First-principles data

We ran HSE06 ΔSCF on r2SCAN+rVV10 geometries on a Si atom (in SiH3; bonded to 3 H, and to N of the surface) of reacted Si2H6 (split into H5NSi (with NH2 from the slab, with no bond to the surface) and SiH3 (on Si)) on silicon (100) surface (2×1) whose dimers each carry one hydrogen atom and one NH$_{2}$ group, with all the groups on the same side of the row (coverage = 0.85/nm2) (remark: its lab check passed, but had no case like this; other products may be lower) and found that its core-level Si 2p3/2 binding energy (from the vacuum level of the adsorbate-free surface, calibrated to one measured line) is 105.44 eV and its core-level Si 2p3/2 binding-energy shift (relative to the substrate's own line) is 2.09 eV. We ran HSE06 ΔSCF on r2SCAN+rVV10 geometries on a surface Si atom (bonded to 3 N and H; 0.4 Å below the adsorbate-free surface's top heavy atom) beside reacted SiHMe3 (split into C2H7Si (on N and Si) and CH3 (on Si)) on bare β-Si$_{3}$N$_{4}$ (0001) surface (coverage = 0.67/nm2) (remark: its lab check passed, but had no case like this; the surface is metastable, as it has a lower form; other products may be lower) and found that its core-level Si 2p3/2 binding energy (from the vacuum level of the adsorbate-free surface, calibrated to one measured line) is 107.04 eV and its core-level Si 2p3/2 binding-energy shift (relative to the substrate's own line) is 0.22 eV. When a surface Si atom (bonded to 4 O, and to N of the adsorbate; 3.0 Å below the adsorbate-free surface's top heavy atom) beside intact adsorbed (3-aminopropyl)triethoxysilane on amorphous SiO$_{2}$ with 4.1 F atoms/nm² (coverage = 0.69/nm2) is calculated with r2SCAN ΔSCF on r2SCAN+rVV10 geometries (remark: its lab check passed, but had no case like this; one small patch, and a learned potential made the glass; the surface is metastable, as it has a lower form), the core-level Si 2p3/2 binding energy (from the vacuum level of the adsorbate-free surface, calibrated to one measured line) is 109.27 eV, the core-level Si 2p3/2 binding-energy shift (relative to the substrate's own line) is -0.24 eV, the initial-state part of the Si 2p3/2 shift (relative to the substrate's own line) is 0.10 eV and the final-state (screening) part of the Si 2p3/2 shift (relative to the substrate's own line) is -0.34 eV. We ran PBEsol ΔSCF on r2SCAN+rVV10 geometries on a surface Si atom (bonded to Si and 2 Ge, and to N of the adsorbate; 0.4 Å below the adsorbate-free surface's top heavy atom) beside intact adsorbed SiMe2(NMe2)2 on clean p(2×2)-reconstructed Si$_{0.5}$Ge$_{0.5}$(100) surface with asymmetric dimers (coverage = 0.82/nm2) (remark: its lab check passed, but had no case like this; one random arrangement of the alloy; at best metastable, as a reacted form is lower) and found that its core-level Si 2p3/2 binding energy (from the vacuum level of the adsorbate-free surface, calibrated to one measured line) is 104.91 eV and its core-level Si 2p3/2 binding-energy shift (relative to the substrate's own line) is 0.61 eV.